{"compound": "[Co(CN)(H2O)5]⁺(aq)", "system": "octahedral, quartet, ligand bound by 1 C; ligand, in any protonation state: cyanide", "method": "B3LYP-D4/C-PCM with no outer waters", "bond length from Co to the ligand's C [Å]": 2.073, "shortest bond length from Co to water [Å]": 2.142, "longest bond length from Co to water [Å]": 2.168}